Simulation summary

Calculations on Li<sub>2</sub>PbSiSe<sub>4</sub> [Cm, no. 8] with r2SCAN shifted to the HSE06 gap + spin-orbit coupling yield a long-wavelength index of refraction of 2.79, a high-frequency dielectric constant ε<sub>∞</sub> of 7.78, a n at 589 nm of 3.33, a double refraction at long wavelengths of 0.095, a birefringence value (Δn) at λ = 589 nm of 0.157 and a direct absorption onset at α = 1 μm⁻¹ of 1.77 eV.
With r²SCAN, we obtain for Mg<sub>4</sub>Zr<sub>3</sub> [I4/mmm, no. 139] a reflectance dip wavelength of 480 nm and a dip reflectivity R<sub>dip</sub> of 54 %.
With r²SCAN, we obtain for PrY<sub>3</sub>S<sub>6</sub> [P2<sub>1</sub>/m, no. 11] an average Bader volume of Pr of 19.5 Å³, an average Bader volume of Y of 14.5 Å³ and an average Bader volume of S of 29.4 Å³.
With r2SCAN+rVV10, we obtain for PaSe<sub>2</sub>I<sub>2</sub> [C2/m, no. 12] a mean energy of the filled iodine 5p states measured from the valence band edge of -3.29 eV.